First-principles data

1. subsurface interstitial N under the Mo(110) surface, the most weakly bound atom of an adsorbed layer of 5.3 N atoms/nm² (3 per cell), with the others left on the surface, most stable site 2.15 to 4.3 Å deep: rev-vdW-DF2 lowest of the three N normal-mode frequencies in a rigid host 410 1/cm, middle of the three vibrational frequencies of N (host atoms fixed) 454 1/cm, wavenumber ν̃ of the highest of three localised nitrogen vibrations in a static lattice 759 1/cm